{"formula": "HgInGaTe4", "sg": "I-4", "case": "+0.75% biaxial strain in the (001) plane", "xc": "r²SCAN", "volume per atom [Å^3/atom]": 35.1}